The Ga vacancy in monoclinic ZnGaInO₄ [P2/m] (Ga and Zn ordered in rows, charge -2, spin 1/2, about Cs symmetry, nucleus: In with 6 O at 2.09 to 2.25 Å, 4.81 Å from the atom with the most spin, mean of 2 alike) was studied in PBEsol on HSE06 geometries (remark: this charge is never the stable one; a lower, rearranged state exists; the state is in doubt), where its quadrupole coupling eQVzz/h of ¹¹⁵In equals 186 MHz and its net spin on the atom (in its Voronoi cell) equals 0.000 electrons.